DFT results

Formula & Case & Theory & Remark & Binding energy (positive if bound) relative to interstitial H 5.4 Å into the amorphous SiO2 (Fermi level at mid-gap of Si0.75Ge0.25) [eV] & Binding energy (positive if bound) relative to interstitial H 5.4 Å into the amorphous SiO2 (Fermi level at the CBM of Si0.75Ge0.25) [eV] \\
\hline
O vacancy with added H near the interface of SiO$_{2}$ on Si$_{0.75}$Ge$_{0.25}$(001) strained to Si & d$_{int}$ = 0.4 Å (in a-SiO$_{2}$, from interface #1) & DFT (r2SCAN) & one site in one model; its depth differs with its charge; not checked against measurements & 1.14 & 0.85 \\